DFT results

* fcc elemental silver, (111) biaxial strain, ε = +1.5%: EAM (force field) energy relative to the unstrained structure 4.376 meV/atom, avg. in-plane stress (+ = tension) 2.620 GPa
* Mg₂Sc₂O₅ [P6₃/mmc], uniaxial strain ∥ [11̄00]: -1.5%: DFT (PBEsol) energy relative to the unstrained structure 1.291 meV/atom, uniaxial tensile stress (negative in compression) -2.072 GPa
* In₃AlAs₂Sb₂ [P4̄m2], uniaxial strain ∥ [100]: +3.6%: MACE-MPA-0+D3(BJ) (machine-learned potential) energy relative to the unstrained structure 6.372 meV/atom, uniaxial tensile stress (negative in compression) 1.908 GPa
* InMgSb [R3m], biaxially strained by -3.6% in the (0001) plane, cell otherwise fixed: PET-OMat-S (machine-learned potential) (remark: doubtful: it relaxed to a cell whose proportions differ from the given one's by over 8%) energy relative to the unstrained structure 17.93 meV/atom, avg. in-plane stress (+ = tension) -3.087 GPa
* Ti₂CoNiSi₂ [R3m], (0001) biaxial strain, ε = +1%: PET-OMAD-S (machine-learned potential) energy relative to the unstrained structure 2.253 meV/atom, avg. in-plane stress (+ = tension) 2.454 GPa
* Rb₂MnFeC₆N₆ [Fm3̄m], uniaxial strain ∥ [111]: -0.5%: PET-OMat-S (machine-learned potential) energy relative to the unstrained structure -0.017 meV/atom, uniaxial tensile stress (negative in compression) -0.065 GPa
* ScInAl2N4 [P3m1], -1% uniaxial strain along [0001]: DFT (PBEsol) energy relative to the unstrained structure 0.915 meV/atom, uniaxial tensile stress (negative in compression) -1.992 GPa
* MgTi₂C [R3̄m], shear strain of +5.4% between the [112̄0] and [0001] directions: SevenNet-0 (machine-learned potential) energy relative to the unstrained structure 3.304 meV/atom, shear stress σ_s 1.269 GPa
* Na₂AuCoO₄ [Pm], (100) biaxial strain, ε = -1%: CHGNet 0.3.0 (machine-learned potential) energy relative to the unstrained structure 0.615 meV/atom, avg. in-plane stress (+ = tension) -0.668 GPa
* nevskite (bismuth monoselenide), under uniaxial strain of +1.5% in the [11̄00] direction, other dimensions fixed: SevenNet-l3i5+D3(BJ) (machine-learned potential) energy relative to the unstrained structure 1.285 meV/atom, uniaxial tensile stress (negative in compression) 0.923 GPa
* columbite-type stannic oxide, (100) biaxial strain, ε = -3%: PET-OMAD-S+D3(BJ) (machine-learned potential) energy relative to the unstrained structure 14.66 meV/atom, avg. in-plane stress (+ = tension) -6.811 GPa
* hafnium orthosilicate [F4̄3m], uniaxial strain ∥ [110]: -2.4%: DFT (PBEsol) energy relative to the unstrained structure 2.682 meV/atom, uniaxial tensile stress (negative in compression) -1.560 GPa
* Zr₂TiPt₄Si₄ [Immm], uniaxial strain ∥ [010]: +2.4%: MACE-MPA-0 (machine-learned potential) energy relative to the unstrained structure 5.793 meV/atom, uniaxial tensile stress (negative in compression) 4.613 GPa
* Fr₂ZnCdAs₂ [P6̄m2], (0001) biaxial strain, ε = +0.5%: SG4 energy relative to the unstrained structure 0.399 meV/atom, avg. in-plane stress (+ = tension) 0.486 GPa
* Cu₂InGa₄ [C2/m], biaxially strained by +3% in the (100) plane, cell otherwise fixed: PET-OMAD-S (machine-learned potential) energy relative to the unstrained structure 12.67 meV/atom, avg. in-plane stress (+ = tension) 3.688 GPa
* Fe₂Pt₇ [P3̄1m], uniaxial strain ∥ [0001]: +1.5%: MEAM (force field) energy relative to the unstrained structure 2.363 meV/atom, uniaxial tensile stress (negative in compression) 3.480 GPa
* KLaZrSnO₆ [I4̄], biaxially strained by +2% in the (110) plane, cell otherwise fixed: CHGNet 0.3.0 (machine-learned potential) energy relative to the unstrained structure 11.94 meV/atom, avg. in-plane stress (+ = tension) 6.523 GPa
* CdGaSbS [R3m], (112̄0) biaxial strain, ε = +3%: SevenNet-l3i5+D3(BJ) (machine-learned potential) energy relative to the unstrained structure 10.57 meV/atom, avg. in-plane stress (+ = tension) 2.101 GPa
* Ni₃Si₄ [C2/m], (010) biaxial strain, ε = +2.4%: SevenNet-l3i5 (machine-learned potential) energy relative to the unstrained structure 6.527 meV/atom, avg. in-plane stress (+ = tension) 3.252 GPa
* Nb₂Ru₃Sn₂ [R3m], shear strain of +1.5% between the [11̄00] and [112̄0] directions: DFT (r2SCAN) energy relative to the unstrained structure 1.101 meV/atom, shear stress σ_s 1.381 GPa
* Sr₂MgNbO₆ [C2/m], (001) biaxial strain, ε = -3%: PET-OMat-S (machine-learned potential) energy relative to the unstrained structure 15.23 meV/atom, avg. in-plane stress (+ = tension) -6.212 GPa
* keatite (silicon dioxide), under uniaxial strain of -4.5% in the [110] direction, other dimensions fixed: non-SCC DFTB (tight binding) energy relative to the unstrained structure 12.30 meV/atom, uniaxial tensile stress (negative in compression) -6.136 GPa
* Mg₂Hg₄SSe₅ [P3m1], (0001) biaxial strain, ε = -2%: DFT (r2SCAN) energy relative to the unstrained structure 5.934 meV/atom, avg. in-plane stress (+ = tension) -1.681 GPa
* Ge₄Si₅C₃ [P3m1], (0001) biaxial strain, ε = +0.8%: MACE-MPA-0 (machine-learned potential) energy relative to the unstrained structure 0.860 meV/atom, avg. in-plane stress (+ = tension) 1.089 GPa